SrGaGe in P3m1 / r²SCAN / optical reflectivity R at 450 nm 39 % / optical reflectivity R at 550 nm 45 % / optical reflectivity R at 633 nm 40 % / optical reflectivity R at 650 nm 39 %
Y4NiCu3 in Pm / r²SCAN / optical reflectivity R at 450 nm 50 % / optical reflectivity R at 550 nm 54 % / optical reflectivity R at 633 nm 57 % / optical reflectivity R at 650 nm 58 %
Sr3Ge2N2 in P2_1/m / r²SCAN / optical reflectivity R at 450 nm 31 % / optical reflectivity R at 550 nm 33 % / optical reflectivity R at 633 nm 26 % / optical reflectivity R at 650 nm 25 %
Pd4ZnIn3 in P4/mmm / r²SCAN / optical reflectivity R at 450 nm 39 % / optical reflectivity R at 550 nm 41 % / optical reflectivity R at 633 nm 68 % / optical reflectivity R at 650 nm 74 %
Au9In4 in P-43m / r²SCAN / optical reflectivity R at 450 nm 70 % / optical reflectivity R at 550 nm 75 % / optical reflectivity R at 633 nm 78 % / optical reflectivity R at 650 nm 78 %
Mn2NiRhN in P4/mmm / r²SCAN / optical reflectivity R at 450 nm 50 % / optical reflectivity R at 550 nm 58 % / optical reflectivity R at 633 nm 54 % / optical reflectivity R at 650 nm 54 %
ScPdIn2 in I4/mmm / r²SCAN / optical reflectivity R at 450 nm 53 % / optical reflectivity R at 550 nm 58 % / optical reflectivity R at 633 nm 63 % / optical reflectivity R at 650 nm 63 %
3R graphite (C) / r2SCAN+rVV10 / optical reflectivity R at 450 nm 23 % / optical reflectivity R at 550 nm 24 % / optical reflectivity R at 633 nm 25 % / optical reflectivity R at 650 nm 25 %
Y2CuAg in Amm2 / r²SCAN / optical reflectivity R at 450 nm 44 % / optical reflectivity R at 550 nm 58 % / optical reflectivity R at 633 nm 67 % / optical reflectivity R at 650 nm 67 %
Ta2V2C3 in C2/m / r²SCAN / optical reflectivity R at 450 nm 48 % / optical reflectivity R at 550 nm 51 % / optical reflectivity R at 633 nm 53 % / optical reflectivity R at 650 nm 53 %
Ba2AgGa4Si3 in P-4m2 / r²SCAN / optical reflectivity R at 450 nm 56 % / optical reflectivity R at 550 nm 55 % / optical reflectivity R at 633 nm 59 % / optical reflectivity R at 650 nm 60 %
Nb3SeS3 in P63/m / r²SCAN / optical reflectivity R at 450 nm 41 % / optical reflectivity R at 550 nm 43 % / optical reflectivity R at 633 nm 39 % / optical reflectivity R at 650 nm 39 %